Simulation summary

We ran HSE06 on the Cl_O-Nb_Zr complex in monoclinic zirconia (charge 0, spin 1, on the O site with 3 Zr at a mean 2.09 Å, about C1 symmetry, nucleus: Nb with 6 O at 2.11 to 2.24 Å and 1 Cl at 2.36 Å, part of the defect and with the most spin) (remark: transition-metal guests' couplings missed their lab check; the orbital term is left out, and may be large) and found that its axial part (A∥ − A_iso)/2 of the niobium-93 hyperfine tensor is 25.1 MHz.